First-principles data

DFT (PBEsol) gives Si incorporated on the Bi sublattice in Bi₂La₇SbN₂ [I4/mmm] (1 in 4) a DOS near EF (about ±0.4 eV) of 0.739 states/eV per atom.